DFT results

| Formula | Space group | Case | Functional | E_strain [meV atom⁻¹] | Average in-plane normal stress (+ tensile, − compressive) [GPa] |
|---|---|---|---|---|---|
| Ba₂TiPbO₆ | Fm3̄m, No. 225 | -3.6% (001) biaxial strain | PET-OMat-S (machine-learned potential) | 33.76 | -11.05 |